Formula  Symmetry  Case  Method  Result  measured
Na4O(O2)  C2/m, #12  -  HSE06  calculated least direct gap 3.98 eV  -
rhombohedral FeF3  -  -  r2SCAN+U  formation energy -2.64 eV per atom  formation enthalpy -1042 kJ/mol (298 K)
V3AlC  Pm-3m, #221  wavelength: 450, thickness: 10  PBEsol  chroma C* 7; share of sunlight that a flat surface absorbs 45 %; transmittance of daylight through a film 10 nm thick 17 %; width of the hyperbolic range of photon energy 0.00 eV; contrast of the reflectance between polarisations at 450 nm 0 points  -
Ca(ClO2)2  Ccce, #68  -  HSE06  calculated least direct gap 4.33 eV  -